| crystal | space group | theory | density of states N(E) averaged over approximately EF ± 0.4 eV [states/eV per atom] |
|---|---|---|---|
| CInZr3 | Cmcm | r2SCAN-L | 0.649 |